DFT results

HSE06 hybrid DFT predicts that In on Si's site next to interstitial Cr in diamond cubic Si (Fd-3m) (in its lowest form at each charge) has a lowest of the three principal elastic dipole components, charge +1, Fermi level pinned to the VBM (positive = lattice dilation) of 7.5 eV, an intermediate principal component of the defect elastic dipole in charge state +1, Fermi energy at the valence-band maximum, positive for a defect that expands the host of 10.9 eV and an elastic dipole tensor, max. principal value (q = +1, EF at VBM, > 0 for expansion) of 15.9 eV.

HSE06 hybrid DFT predicts that Sc incorporated on the Si sublattice paired with P incorporated on the Si sublattice (ScSi–PSi) in 4H-SiC (lowest formation energy configuration for each q) (remark: not checked against measurements) has a lowest of the three principal elastic dipole components, charge +1, Fermi level pinned to the VBM (positive = lattice dilation) of 1.7 eV, an intermediate principal component of the defect elastic dipole in charge state +1, Fermi energy at the valence-band maximum, positive for a defect that expands the host of 11.1 eV and an elastic dipole tensor, max. principal value (q = +1, EF at VBM, > 0 for expansion) of 15.0 eV.

DD-r2SCAN predicts that Si incorporated on the Al sublattice paired with Mg incorporated on the Al sublattice (SiAl–MgAl) in theta-Al₂O₃ (C2/m, no. 12) (lowest formation energy configuration for each q) (remark: the pair may not be bound; not checked against measurements) has a lowest of the three principal elastic dipole components, charge -2, Fermi level pinned to the VBM (positive = lattice dilation) of 3.9 eV, an intermediate principal component of the defect elastic dipole in charge state -2, Fermi energy at the valence-band maximum, positive for a defect that expands the host of 12.7 eV and an elastic dipole tensor, max. principal value (q = -2, EF at VBM, > 0 for expansion) of 21.8 eV.

r2SCAN meta-GGA predicts that Hg incorporated on the Ge sublattice (HgGe) in rutile GeO₂ (P4₂/mnm, no. 136) (lowest formation energy configuration for each q) (remark: not checked against measurements) has a lowest of the three principal elastic dipole components, charge -2, Fermi level pinned to the VBM (positive = lattice dilation) of 20.3 eV, an intermediate principal component of the defect elastic dipole in charge state -2, Fermi energy at the valence-band maximum, positive for a defect that expands the host of 35.7 eV and an elastic dipole tensor, max. principal value (q = -2, EF at VBM, > 0 for expansion) of 37.2 eV.